Compound	Space group	Method	K_0 [GPa]	experiment
rhombohedral Ru₂PdNi₂Si₁₀	No. 160	PET-OMat-S (machine-learned potential)	145	-
orthorhombic TaTiN₂	No. 38	MACE-MPA-0 (machine-learned potential)	327	-
orthorhombic Ti₂N₂ClBr	No. 25	SevenNet-0+D3(BJ) (machine-learned potential)	44	-
brookite (TiO₂)	-	rigid-ion Morse (force field)	209	TiO2 (phase not stated): bulk modulus = 208 GPa